DFT results

R-3m Ba2NF(10-14) on P-4m2 AlInP2(001) [zincblende (100)] was studied in r2SCAN+rVV10 with HSE06 band edges (remark: this method missed its lab check), where its valence offset (film less substrate) equals 0.07 eV and its conduction offset (film less substrate) equals -0.28 eV.
Within r2SCAN+rVV10 with HSE06 band edges, the cubic C(100)/tetragonal Pb₂ZrTiO₆(110) [perovskite (100)] interface is found to have a valence offset (film less substrate) of 1.15 eV and a conduction offset (film less substrate) of 3.35 eV.
the orthorhombic LaAsTe(100)/hexagonal K₃Sb(0001) interface was studied in r2SCAN+rVV10 with HSE06 band edges (remark: this method missed its lab check), where its valence offset (film less substrate) equals 0.00 eV.
Within r2SCAN+rVV10 with HSE06 band edges, the tetragonal BaTiO₃(210)/tetragonal AgAlTe₂(110) interface is found to have a valence offset (film less substrate) of -2.24 eV and a conduction offset (film less substrate) of -0.92 eV.
Within r2SCAN+rVV10 with HSE06 band edges, the cubic AlSb(110)/rhombohedral GeTe(112̄0) interface (remark: this method missed its lab check) is found to have a valence offset (film less substrate) of -0.38 eV.
the cubic ScPdSb(110)/orthorhombic ZnAs(010) interface was studied in r2SCAN+rVV10 with HSE06 band edges, where its valence offset (film less substrate) equals 0.46 eV and its conduction offset (film less substrate) equals -0.05 eV.
Within r2SCAN+rVV10 with HSE06 band edges, P63mc CdSe(10-10) on R3m Sb2TeSe2(0001) (remark: this method missed its lab check) is found to have a valence offset (film less substrate) of -0.57 eV and a conduction offset (film less substrate) of 0.55 eV.
Within r2SCAN+rVV10 with HSE06 band edges, the trigonal Te(101̄0)/trigonal GeO₂(101̄1) interface (remark: this method missed its lab check) is found to have a valence offset (film less substrate) of 4.73 eV and a conduction offset (film less substrate) of -0.35 eV.
Within r2SCAN+rVV10 with HSE06 band edges, F-43m DyNiSb(110) on Fddd BaAu2P4(001) (remark: 4f levels left out) is found to have a valence offset (film less substrate) of -0.03 eV and a conduction offset (film less substrate) of -0.36 eV.
Within r2SCAN+rVV10 with HSE06 band edges, the orthorhombic BiCuS₂(001)/tetragonal AuBr(001) interface (remark: this method missed its lab check) is found to have a valence offset (film less substrate) of -0.05 eV.
the orthorhombic SnS(100)/tetragonal Ga₂AsP(100) [zincblende (110)] interface was studied in r2SCAN+rVV10 with HSE06 band edges (remark: this method missed its lab check), where its valence offset (film less substrate) equals -0.06 eV.
Within r2SCAN+rVV10 with HSE06 band edges, the rhombohedral Bi₂Te₃(0001)/rhombohedral NiTiO₃(0001) interface is found to have a valence offset (film less substrate) of 0.88 eV and a conduction offset (film less substrate) of -3.20 eV.